First-principles data

Task: estimate the DFT (PBEsol) result for a Cl atom occupying a C lattice site (Cl_C) in 4H-SiC [P6₃mc, no. 186] (4H, C(h) site, q = +3) (remark: from a small supercell, whose images affect the defect strongly).
Answer: on-site force constant of Cl along the softest direction 10.1 eV/Å², on-site force constant of Cl along the intermediate principal axis 10.2 eV/Å² and Cl self-force constant along the stiffest principal axis 10.2 eV/Å²